1. theta-aluminum(III) oxide [C2/m], substitutional magnesium impurity at the aluminum site (Mg_Al), charge +1, spin 1, on the Al site with 6 O at a mean 1.93 Å, about Cs symmetry, nucleus: O with 3 Al at 1.76 to 1.90 Å, 2.95 Å from the atom with the most spin, mean of 2 alike: hybrid DFT (HSE06) oxygen-17 hyperfine interaction tensor eigenvalue closest to zero 0.21 MHz, oxygen-17 hyperfine interaction tensor eigenvalue with the middle absolute value 0.31 MHz, largest-magnitude principal value of the ¹⁷O hyperfine tensor -9.63 MHz, core spin-polarisation contribution to A_iso(¹⁷O) 2.64 MHz
2. monoclinic hafnium(IV) oxide [P2_1/c], lanthanum-carbon pair (La_Hf–C_O), charge -2, spin 1/2, on the O site with 4 Hf at a mean 2.20 Å, about C1 symmetry, nucleus: O with 4 Hf at 2.09 to 2.34 Å, 2.65 Å from the atom with the most spin: hybrid DFT (HSE06) oxygen-17 hyperfine interaction tensor eigenvalue closest to zero -14.4 MHz, oxygen-17 hyperfine interaction tensor eigenvalue with the middle absolute value -14.6 MHz, largest-magnitude principal value of the ¹⁷O hyperfine tensor -28.3 MHz, core spin-polarisation contribution to A_iso(¹⁷O) 3.38 MHz
3. ordered Hf0.5Zr0.5O2 [Pc], tantalum-lanthanum pair (Ta_Hf–La_Zr), polar orthorhombic phase, Hf and Zr in alternate (001) planes, charge +1, spin 1/2, about C1 symmetry, nucleus: O with 1 O at 2.07 Å, 1 Hf at 2.08 Å, 1 Zr at 2.12 Å and 1 La at 2.32 Å, with the most spin: hybrid DFT (HSE06) (remark: a lower, rearranged state exists) oxygen-17 hyperfine interaction tensor eigenvalue closest to zero 25.6 MHz, oxygen-17 hyperfine interaction tensor eigenvalue with the middle absolute value 26.5 MHz, largest-magnitude principal value of the ¹⁷O hyperfine tensor -234 MHz, core spin-polarisation contribution to A_iso(¹⁷O) 74.4 MHz
4. alpha-quartz silicon(IV) oxide, lithium-boron pair (Li_i–B_Si), charge -1, spin 1/2, about C1 symmetry, nucleus: O with 2 Si at 1.60 to 1.75 Å and 1 Li at 2.09 Å, 1.75 Å from the atom with the most spin: hybrid DFT (HSE06) (remark: this charge is never the stable one) oxygen-17 hyperfine interaction tensor eigenvalue closest to zero -188 MHz, oxygen-17 hyperfine interaction tensor eigenvalue with the middle absolute value -190 MHz, largest-magnitude principal value of the ¹⁷O hyperfine tensor -232 MHz, core spin-polarisation contribution to A_iso(¹⁷O) 7.97 MHz